DFT results

compound, case, functional, remark, result
"TaN(100) (cubic, clean, distorted)", "As atom (in AsH2; bonded to 2 H, and to 2 Ta of the surface) of reacted AsH3 (split into AsH2 (on Ta) and H (on Ta)), adsorbate coverage of 0.65 per nm²", RPBE ΔSCF on r²SCAN+rVV10 geometries, "its lab check passed, but had no case like this; the thin slab distorts; the surface is metastable, as it has a lower form; the slab is probably too thin, so it may be 0.4 eV off; its calibration, in a metal, may not carry over; other products may be lower", "core-level As 3d5/2 binding energy (from the Fermi level, calibrated to one measured line) 41.87 eV"
bare RuAl(110) surface, "As atom (in AsH; bonded to H, and to 2 Ru and Al of the surface) of reacted AsH3 (split into AsH (on Al and Ru) and 2 × H (on Ru)), adsorbate coverage of 1.00 per nm²", PBEsol ΔSCF on r²SCAN+rVV10 geometries, "its lab check passed, but had no case like this; its calibration, in a metal, may not carry over; other products may be lower", "core-level As 3d5/2 binding energy (from the Fermi level, calibrated to one measured line) 40.62 eV"
O(2×1)/Mo(110) with threefold-hollow adsorption at θ_O = 0.5, "As atom (in AsH; bonded to H, and to 3 Mo of the surface) of reacted AsH3 (split into AsH (on Mo) and 2 × H (on Mo)), adsorbate coverage of 0.89 per nm²", r²SCAN ΔSCF on r²SCAN+rVV10 geometries, "its lab check passed, but had no case like this; its calibration, in a metal, may not carry over; other products may be lower", "core-level As 3d5/2 binding energy (from the Fermi level, calibrated to one measured line) 40.29 eV"
"GaAs(100)-(2×2), ending in As-S pairs", surface As atom (bonded to S and 2 Ga; level with the surface's top heavy atom; one of 4 alike), PBEsol ΔSCF on r²SCAN+rVV10 geometries, "its lab check passed, but had no case like this; its calibration, in a metal, may not carry over", "core-level As 3d5/2 binding energy (from the vacuum level, calibrated to one measured line) 46.41 eV"
clean CoSi₂(111) surface with Si–Co–Si trilayer termination, "As atom (bonded to 3 H, and to Co of the surface) of intact adsorbed AsH3, adsorbate coverage of 0.91 per nm²", r²SCAN ΔSCF on r²SCAN+rVV10 geometries, "its lab check passed, but had no case like this; its calibration, in a metal, may not carry over", "core-level As 3d5/2 binding energy (from the Fermi level, calibrated to one measured line) 42.53 eV"